First-principles data

At the DFT (r2SCAN) level, H diffusion along the Σ3 (111)[1-10] symmetric tilt grain boundary in fcc Al (remark: this method missed its lab check) shows a migration barrier of the interstitial H (along [1-10]) of 0.23 eV and a migration barrier of the interstitial H (along [11-2]) of 0.23 eV. According to LAK on r2SCAN geometries, an In atom (neighbours O at 2.07, 2.12, 2.15 and 2.18 Å; H at 1.84 Å; nearest metal Zn at 3.23 Å; 1.84 Å from the defect) at an O vacancy holding two H (charge 0; as two H on metals; the missing O was bonded to 3 In and 1 Zn; nearest metals In at 2.0 Å, In at 2.1 Å, In at 2.4 Å, Zn at 2.7 Å and In at 3.3 Å) in amorphous In-Zn oxide (In:Zn = 2:1) (remark: such values missed their lab check, which had only other elements; a learned potential made the glass) has a quadrupole coupling C_Q of ¹¹⁵In of -65 MHz and a field-gradient asymmetry η of 0.55. At the r2SCAN+rVV10 level, O2 on NH2-functionalized α-cristobalite SiO2(101) (4.9 NH2 per nm²) (coverage 0.61 per nm², intact) (remark: the surface is metastable, as it has a lower form) shows a net Bader charge on the adsorbate of -0.02 e, a vacuum level shift on adsorption of 0.03 eV and a magnitude of the adsorbate's Hirshfeld spin moment of 1.97 μB. According to PBE0-D3(BJ) on r2SCAN+rVV10 geometries, the reaction Si-O + H2 → Si-H + H-O of one molecule with one Si-O bond in vitreous Hf2Si2O5N2 (at one 1.59 Å bond picked as typical, with the attacked Si bonded to 2 O and 2 N, and the leaving O to 1 Si and 1 Hf at an angle of 171° to the bond) (remark: not checked against measurements; a learned potential made the glass; the search is unsure in glasses with a metal) has an energy of the molecule beside the bond before it reacts (relative to the free gas and the empty glass) of -0.31 eV.